DFT results

At the SCAN level, Al₃As₂Sb [P3m1, no. 156] (remark: doubtful: it includes the strain energy of another functional's geometry) shows an E_f of -0.44 eV/atom.